Simulation summary

a (001)-oriented SnF2 surface (P41212, no. 92) (film 10.6 angstroms in thickness) was studied in HSE03, where its EA equals 2.09 eV.
Within HSE06@PBE, an atomically thin sheet of SnPtSeS3 is found to have an EA of 4.49 eV.